DFT results

We ran r²SCAN+SOC on mobile holes (h⁺) in monoclinic Ca₆TeSe₅ (space group C2/m) and found that its Seebeck coefficient at 600 K (doping 1e+18 per cm³) is 576 μV/K, its Seebeck coefficient at 600 K (doping 1e+19 per cm³) is 378 μV/K, its Seebeck coefficient at 600 K (doping 1e+20 per cm³) is 192 μV/K and its Seebeck coefficient at 600 K (doping 1e+21 per cm³) is 62 μV/K.

When orthorhombic HfGeS₃ (space group Pnma) (at 600 K) is calculated with r²SCAN+rVV10, the lattice thermal conductivity is 1.8 W/(m K), the isotopically pure lattice thermal conductivity is 1.8 W/(m K), the lattice thermal conductivity in 100 nm grains is 1.5 W/(m K), the lattice thermal diffusivity is 1.0 mm²/s, the isochoric heat capacity is 1.76 MJ/(m³ K) and the heat capacity weighted anharmonic linewidth percent of frequency is 5.6.

We ran r²SCAN+SOC on n-type conduction in hexagonal ytterbium magnesium hydride Yb₄Mg₃H₁₄ (space group P-62m) (remark: The undoped crystal's own electrons and holes change the coefficient by 10 μV/K or more up to 10¹⁸ per cm³ at 300 K, up to 10²⁰ at 600 K and up to 10²⁰ at 900 K, and the second set's often at heavier doping and lower temperature too. Those values hang on the gap, and on giving electrons and holes the same relaxation time. r2SCAN usually makes a gap too narrow. HSE06 gives these bands a gap of 1.83 eV) and found that its highest power factor over relaxation time (300 K) is 18 ×10¹⁰ W/(m K² s), its highest power factor over relaxation time (600 K) is 39 ×10¹⁰ W/(m K² s) and its highest power factor over relaxation time (900 K) is 54 ×10¹⁰ W/(m K² s).

We ran r2SCAN on EuVO4 (space group I41/a) (at 600 K) and found that its frequency below which heat is carried in 100 nm grains (50%) is 77 cm-1 and its frequency below which heat is carried in 100 nm grains (90%) is 311 cm-1.

We ran r2SCAN on BaMg2Si2O7 (space group C2/c) and found that its nearest neighbours (Si–O) is 1.60 Å, its nearest neighbours (Mg–O) is 1.95 Å and its nearest neighbours (Ba–O) is 2.72 Å.

When MgZnO2 (space group Pmc21) (at 600 K) is calculated with r2SCAN, the frequency below which heat is carried (50%) is 81 cm-1 and the frequency below which heat is carried (90%) is 227 cm-1.

We ran r²SCAN and r²SCAN+rVV10 on orthorhombic MoO₂Cl₂·H₂O (space group Pmn2₁) and found that its highest polar longitudinal frequency is 3734 cm-1.

When n-type conduction in trigonal InGaTeO₆ (space group P-31c) is calculated with HSE06+SOC, the Seebeck coefficient at 900 K (doping 1e+18 per cm³) is -464 μV/K, the Seebeck coefficient at 900 K (doping 1e+19 per cm³) is -270 μV/K and the Seebeck coefficient at 900 K (doping 1e+20 per cm³) is -105 μV/K.

We ran r2SCAN on hexagonal Ca₄OCl₆ (space group P6₃mc) and found that its vibrational free energy (50 K) is 34 meV/atom, its vibrational free energy (100 K) is 30 meV/atom, its vibrational free energy (200 K) is 13 meV/atom, its vibrational free energy (298 K) is -16 meV/atom, its vibrational free energy (600 K) is -145 meV/atom and its vibrational free energy (1000 K) is -376 meV/atom.

When BaCaZnP2 (space group Cmc21) is calculated with r²SCAN+rVV10, the energy of formation is -1.17 eV/atom.

When orthorhombic lanthanum monogermanide (LaGe) (space group Cmcm) is calculated with r2SCAN, the root mean square Fermi speed is 0.38 ×10⁶ m/s, the coupling weighted logarithmic mean phonon energy is 13 meV, the coupling weighted root mean square phonon energy is 14 meV, the lambda times mean square phonon energy is 98 meV², the phonon energy below which half of lambda lies is 13 meV and the highest phonon energy is 22 meV.

When tetragonal magnesium mercury cadmium sulfide MgHg₂CdS₄ (space group I-42m) is calculated with r²SCAN+rVV10, the mean on site force constant (Mg) is 112 N/m, the mean on site force constant (Hg) is 71 N/m, the mean on site force constant (Cd) is 97 N/m and the mean on site force constant (S) is 123 N/m.

When tetragonal hafnium titanium platinum antimonide Hf₂TiPt₄Sb₄ (space group I-42m) (at 300 K) is calculated with r2SCAN, the frequency below which heat is carried (50%) is 42 cm-1 and the frequency below which heat is carried (90%) is 91 cm-1.

When Na5Tb4Si4O16F (space group I-4) is calculated with r2SCAN, the isochoric specific heat at 298 K is 0.487 J/(g K).

When rhombohedral strontium manganese oxide Sr₃Mn₂O₆ (space group R-3c) (at 300 K) is calculated with r²SCAN+U, the median free path (heat carriers) is 32 nm, the median speed (heat carriers) is 3.4 km/s and the median lifetime (heat carriers) is 7.8 ps.

When MgSnN2 (space group I-42d) (at 300 K) is calculated with r2SCAN, the frequency below which heat is carried in 100 nm grains (50%) is 100 cm-1 and the frequency below which heat is carried in 100 nm grains (90%) is 259 cm-1.

When orthorhombic yttrium aluminum nitride YAl₂N₃ (space group Cmc2₁) is calculated with r2SCAN, the computed least direct gap is 2.84 eV.

When trigonal bismuth tin telluride Bi₄SnTe₇ (space group P-3m1) is calculated with r²SCAN+rVV10, the mean phonon frequency (Bi) is 68 cm-1, the mean phonon frequency (Sn) is 78 cm-1 and the mean phonon frequency (Te) is 91 cm-1.

When orthorhombic barium yttrium iron oxide BaYFeO₄ (space group Pnma) is calculated with r²SCAN+U (remark: without LO-TO splitting), the top optical phonon is 703 cm-1.

We ran HSE06+SOC on electrons in SiTeS (space group P21/c) and found that its Seebeck coefficient at 300 K (doping 1e+18 per cm³) is -585 μV/K, its Seebeck coefficient at 300 K (doping 1e+19 per cm³) is -387 μV/K, its Seebeck coefficient at 300 K (doping 1e+20 per cm³) is -196 μV/K and its Seebeck coefficient at 300 K (doping 1e+21 per cm³) is -45 μV/K.

When trigonal zinc sulfide (ZnS) (space group P3m1) is calculated with r2SCAN (remark: signs depend on the cell's orientation), the second-harmonic coefficient (d33) is -11.5 pm/V, the second-harmonic coefficient (d31) is 5.30 pm/V and the second-harmonic coefficient (d22) is 0.00 pm/V.

When Cu2ZnSnSe3S (space group Cm) is calculated with r2SCAN, the mean phonon frequency is 155 cm-1, the Debye temperature of the mean phonon frequency is 298 K, the widest phonon gap is 45 cm-1, the zero point energy is 28.9 meV/atom and the isochoric specific heat at 298 K is 0.325 J/(g K).

We ran r²SCAN+rVV10 on rhombohedral CrSiSe₃ (space group R-3) and found that its volume is 22.0 Å³/atom.

We ran r²SCAN+U on rhombohedral YNi₂SbO₆ (space group R3) (remark: without LO-TO splitting) and found that its top optical phonon is 688 cm-1.

We ran r²SCAN+rVV10 on Mg4CdSe5 (space group P3m1) (at 300 K) and found that its lattice thermal conductivity within one 100 nm grain (a) is 6.4 W/(m K), its lattice thermal conductivity within one 100 nm grain (b) is 6.4 W/(m K) and its lattice thermal conductivity within one 100 nm grain (c) is 1.5 W/(m K).

When mobile holes (h⁺) in monoclinic magnesium indium fluoride MgInF₅ (space group C2/c) is calculated with r²SCAN+SOC (remark: The holes are so heavy that they may hop rather than move in bands, which the calculation assumes), the Seebeck coefficient at 600 K (doping 1e+18 per cm³) is 845 μV/K, the Seebeck coefficient at 600 K (doping 1e+19 per cm³) is 646 μV/K, the Seebeck coefficient at 600 K (doping 1e+20 per cm³) is 448 μV/K and the Seebeck coefficient at 600 K (doping 1e+21 per cm³) is 252 μV/K.

When tetragonal barium platinum selenide Ba₅PtSe₄ (space group I4/mmm) (at 300 K) is calculated with r²SCAN+rVV10, the lattice thermal conductivity (a) is 4.8 W/(m K), the lattice thermal conductivity (b) is 4.8 W/(m K) and the lattice thermal conductivity (c) is 2.2 W/(m K).

When holes in Zn3BeS4 (space group I-42m) is calculated with r²SCAN+SOC, the highest power factor over relaxation time (300 K) is 18 ×10¹⁰ W/(m K² s), the highest power factor over relaxation time (600 K) is 50 ×10¹⁰ W/(m K² s) and the highest power factor over relaxation time (900 K) is 86 ×10¹⁰ W/(m K² s).

When mobile holes (h⁺) in rock-salt hafnium carbide (space group Fm-3m) is calculated with r²SCAN+SOC (remark: The undoped crystal's own electrons and holes change the coefficient by 10 μV/K or more up to 10²¹ per cm³ at 300 K, up to 10²¹ at 600 K and up to 10²¹ at 900 K, and the second set's often at heavier doping and lower temperature too. Those values, of which some even have their sign reversed, hang on the overlap, and on giving electrons and holes the same relaxation time. r2SCAN can close a real gap. HSE06 gives these bands no gap), the Seebeck coefficient at 600 K (doping 1e+18 per cm³) is -19 μV/K, the Seebeck coefficient at 600 K (doping 1e+19 per cm³) is -19 μV/K, the Seebeck coefficient at 600 K (doping 1e+20 per cm³) is -19 μV/K and the Seebeck coefficient at 600 K (doping 1e+21 per cm³) is -11 μV/K.

We ran r²SCAN+rVV10 on trigonal K₃I₂Br (space group P-3m1) and found that its mean on site force constant (K) is 28 N/m, its mean on site force constant (I) is 30 N/m and its mean on site force constant (Br) is 28 N/m.

When half-Heusler NbIrSn is calculated with r2SCAN (remark: signs depend on the cell's orientation), the Pockels coefficient (r41) is -2.42 pm/V.

When holes in CuCd2InS4 (space group I-42m) is calculated with r²SCAN+SOC (remark: The undoped crystal's own electrons and holes change the coefficient by 10 μV/K or more up to 10¹⁸ per cm³ at 600 K and up to 10¹⁹ at 900 K, and the second set's often at heavier doping and lower temperature too. Those values, of which some even have their sign reversed, hang on the gap, and on giving electrons and holes the same relaxation time. r2SCAN usually makes a gap too narrow. HSE06 gives these bands a gap of 1.47 eV), the Seebeck coefficient at 900 K (doping 1e+18 per cm³) is -224 μV/K, the Seebeck coefficient at 900 K (doping 1e+19 per cm³) is 365 μV/K, the Seebeck coefficient at 900 K (doping 1e+20 per cm³) is 385 μV/K and the Seebeck coefficient at 900 K (doping 1e+21 per cm³) is 198 μV/K.